Simulation summary

CoRhAs<sub>2</sub>P<sub>2</sub> (Pc); TPSS; hole mass (harmonic mean over directions) 0.599 m_e; median energy of the optical transitions 2.737 eV
B<sub>4</sub>PAsBiSb (Pm); r2SCAN; hole mass (harmonic mean over directions) 0.205 m_e; energy of mixing from B4PAsSb2 and B4PAsBi2 in the R3m structure 2.783 meV/atom
Pb<sub>4</sub>At<sub>7</sub>I (Cm); r²SCAN+rVV10; hole mass (harmonic mean over directions) 0.595 m_e; shear modulus (Hill average) 7.01 GPa; Young's modulus (Hill average) 18.18 GPa; energy of mixing from PbAt2 and PbI2 in the P63mc structure 0.297 meV/atom; Poisson's ratio (Hill average) 0.297
Cr<sub>2</sub>Se<sub>2</sub>ClI (Pmm2); r²SCAN+rVV10; hole mass (harmonic mean over directions) 0.394 m_e; largest spin moment on one atom 3.014 μB
Rb<sub>2</sub>TiBr<sub>2</sub>Cl<sub>4</sub> (I4/mmm); LDA; hole mass (harmonic mean over directions) 1.024 m_e; energy of mixing from Rb2TiBr6 and Rb2TiCl6 in the Fm-3m structure 3.517 meV/atom
Zn<sub>2</sub>SiGeP<sub>4</sub> (I-4); PBEsol; hole mass (harmonic mean over directions) 0.273 m_e; shear modulus (Hill average) 53.14 GPa; Young's modulus (Hill average) 132.6 GPa; highest zone-centre vibration of the computed cell 467.5 cm⁻¹; energy of mixing from ZnSiP2 and ZnGeP2 in the I-42d structure 0.242 meV/atom; Poisson's ratio (Hill average) 0.248
CuAgHgSiS<sub>4</sub> (I-4); HLE17 (remark: doubtful); hole mass (harmonic mean over directions) 1.285 m_e
Fr<sub>2</sub>Ni<sub>3</sub>Te<sub>4</sub> (Fmmm); BEEF-vdW; hole mass (harmonic mean over directions) 0.888 m_e
NiSe<sub>5</sub>SF<sub>2</sub> (P1); r²SCAN+rVV10; hole mass (harmonic mean over directions) 0.738 m_e
CdMg<sub>2</sub>ZnTe<sub>4</sub> (Pmm2); r2SCAN; hole mass (harmonic mean over directions) 0.336 m_e; energy of mixing from CdZn3Te4 and CdMg3Te4 in the Pmm2 structure 8.002 meV/atom
MgCd2Hf3N6 (P31m); AK13; hole mass (harmonic mean over directions) 0.523 m_e
BaAgBiSe<sub>3</sub> (P2<sub>1</sub>/m); PBEsol (remark: doubtful); hole mass (harmonic mean over directions) 1.258 m_e
CuNbO<sub>3</sub> (P-1); PBEsol (remark: doubtful); hole mass (harmonic mean over directions) 1.359 m_e
ordered SrTe<sub>1.5</sub>Se<sub>1.5</sub> (Cm); mTASK (remark: doubtful); hole mass (harmonic mean over directions) 0.563 m_e
Ba<sub>2</sub>MgS<sub>2</sub>I<sub>2</sub> (I4/mmm); PBEsol+D3; hole mass (harmonic mean over directions) 0.837 m_e; shear modulus (Hill average) 22.67 GPa; Young's modulus (Hill average) 57.78 GPa; elastic constant C11 82.88 GPa; elastic constant C12 30.75 GPa; elastic constant C13 21.23 GPa
BaSr<sub>2</sub>CaSb<sub>2</sub>O (I4mm); r2SCAN; hole mass (harmonic mean over directions) 0.314 m_e; shear modulus (Hill average) 24.04 GPa; Young's modulus (Hill average) 59.19 GPa; elastic constant C11 82.91 GPa; elastic constant C12 21.64 GPa; elastic constant C13 21.88 GPa